Calculated properties

| Crystal | System | Theory | Result |
|---|---|---|---|
| aqueous H2P2O7²⁻ ion | singlet, protonated at phosphoryl O ×2; ligand, in any protonation state: pyrophosphate | ωB97M-V/SMD//B3LYP-D4 with no outer waters | E_HOMO -9.952 eV; LUMO energy (may be a diffuse state) 0.912 eV; implicit solvation energy -898.4 kJ/mol; μ (center-of-mass origin) 10.64 D |
| [Zn(OH)3(H2O)]⁻(aq) | distorted tetrahedral, singlet | ωB97M-V/SMD//B3LYP-D4 with no outer waters | E_HOMO -9.768 eV; LUMO energy (may be a diffuse state) 0.806 eV; implicit solvation energy -361.9 kJ/mol; μ (center-of-mass origin) 9.15 D |
| monocation [Cu(C2H3O3)(H2O)4]⁺ in water solution | octahedral, doublet, ligand bound by 1 alcohol OH and 1 carboxyl O, protonated at coordinated alcohol O; ligand, in any protonation state: glycolate | ωB97M-V/SMD//B3LYP-D4 with no outer waters | E_HOMO -10.310 eV; LUMO energy (may be a diffuse state) -0.788 eV; implicit solvation energy -426.6 kJ/mol; μ (center-of-mass origin) 20.72 D |
| [GaI(H2O)5]²⁺(aq) | oct., spin mult. 1 | ωB97M-V/SMD//B3LYP-D4 with no outer waters | E_HOMO -9.544 eV; LUMO energy (may be a diffuse state) 0.035 eV; implicit solvation energy -1002.6 kJ/mol; μ (center-of-mass origin) 22.33 D |
| aqueous species H2S | singlet; ligand, in any protonation state: sulfide | ωB97M-V/SMD//B3LYP-D4 with no outer waters | E_HOMO -9.751 eV; LUMO energy (may be a diffuse state) 1.226 eV; implicit solvation energy -5.7 kJ/mol; total dipole μ_tot 1.34 D |
| monocation [Ce(C2H3O2)(OH)(H2O)5]⁺ in water solution | distorted dodecahedral, doublet, ligand bound by 2 carboxyl O; ligand, in any protonation state: acetate | ωB97M-V/SMD//B3LYP-D4 with no outer waters | E_HOMO -8.408 eV; LUMO energy (may be a diffuse state) 0.311 eV; implicit solvation energy -360.7 kJ/mol; μ (center-of-mass origin) 4.47 D |
| aqueous [Fe(NH3)3(H2O)3]²⁺ | octahedral, quintet | ωB97M-V/SMD//B3LYP-D4 with no outer waters | E_HOMO -8.558 eV; LUMO energy (may be a diffuse state) 0.477 eV; implicit solvation energy -827.7 kJ/mol; μ (center-of-mass origin) 1.91 D |
| aqueous [Ru(NH3)5(OH)]⁺ | octahedral, singlet | ωB97M-V/SMD//B3LYP-D4 with no outer waters | E_HOMO -6.770 eV; LUMO energy (may be a diffuse state) 0.725 eV; implicit solvation energy -316.0 kJ/mol; μ (center-of-mass origin) 11.28 D |
| aqueous [MoO3(C6H5O)(OH)]²⁻ | trigonal bipyramidal, singlet, ligand bound by 1 phenolic O; ligand, in any protonation state: phenolate | ωB97M-V/SMD//B3LYP-D4 with no outer waters | E_HOMO -7.846 eV; LUMO energy (may be a diffuse state) 0.830 eV; implicit solvation energy -834.0 kJ/mol; μ (center-of-mass origin) 9.03 D |
| [MoCl5(H2O)] in water | octahedral, S = 1/2 | ωB97M-V/SMD//B3LYP-D4 with no outer waters | E_HOMO -10.129 eV; LUMO energy (may be a diffuse state) -3.371 eV; implicit solvation energy -51.1 kJ/mol; total dipole μ_tot 7.00 D |
| aqueous [Ru(P2O7)(H2O)4]⁻ | octahedral, doublet, ligand bound by 2 phosphoryl O; ligand, in any protonation state: pyrophosphate | ωB97M-V/SMD//B3LYP-D4 with no outer waters | E_HOMO -9.124 eV; LUMO energy (may be a diffuse state) -0.706 eV; implicit solvation energy -580.7 kJ/mol; μ (center-of-mass origin) 33.11 D |
| aqueous [Ti(HPO4)(OH)3(H2O)2]⁻ | distorted octahedral, singlet, ligand bound by 1 phosphoryl O, protonated at phosphoryl O; ligand, in any protonation state: phosphate | ωB97M-V/SMD//B3LYP-D4 with no outer waters | E_HOMO -9.926 eV; LUMO energy (may be a diffuse state) 0.636 eV; implicit solvation energy -323.3 kJ/mol; μ (center-of-mass origin) 4.43 D |